beta-Si3N4 (space group P63/m), Mg on Si's site next to Si on N's site, charge +3, C1 but nearly Cs symmetry by RPBE at r2SCAN's lattice (remark: may depend on the cell's size and k-points) => average distance between the defect Si atom and 3 neighboring N atoms 1.713 Å
splitting of chemisorbed SiHI2 into adsorbed SiHI and an iodine adatom on Si-terminated WSi2(112) with the tetragonal structure by harmonic transition-state theory on r2SCAN+rVV10//rev-vdW-DF2 (remark: the same calculation in rev-vdW-DF2 missed its lab check on barriers; the path may rise further; only an estimate, as no saddle converged) => log10(kf/s⁻¹) at 200 °C 7.5, log10(kf/s⁻¹) at 300 °C 8.3, log10(kf/s⁻¹) at 400 °C 8.9, common logarithm of the rate constant of the back reaction in s⁻¹ per site, at 300 °C and unit coverages 2.6
HfZrO4 (space group Pc), Mn on Hf's site, net spin 4 μB at charge -1 and 5 μB at charge -2 by HSE06 (remark: the host also self-traps holes; from an extrapolated curve; such barriers missed their lab check, and real ones can be far lower) => hole capture barrier Eb (classical, CCD, initial charge state q = -2) 0.45 eV
amorphous In2O3, O atom (bonded to 4 In; 3.40 Å from the defect) at interstitial H (charge +1; as a hydroxyl; nearest metals In at 2.7 Å, In at 2.7 Å, In at 2.7 Å, In at 2.8 Å and In at 2.9 Å) by LAK on r2SCAN geometries (remark: such values missed their lab check; a learned potential made the glass) => ¹⁷O quadrupolar coupling constant C_Q 1.93 MHz